First-principles data

amorphous InGaZnO4, Ga atom (neighbours O at 1.83, 1.83, 1.87 and 1.88 Å; nearest metal Ga at 2.96 Å; 2.4 Å from the defect) at interstitial H (charge +1; as a hydroxyl; nearest metals Ga at 2.4 Å, Zn at 2.5 Å, Zn at 2.7 Å, Zn at 2.8 Å and Ga at 3.0 Å) by DFT-r2SCAN (remark: such values missed their lab check; a learned potential made the glass) => ⁷¹Ga quadrupole coupling constant (C_Q) 14.6 MHz, electric field gradient asymmetry parameter 0.61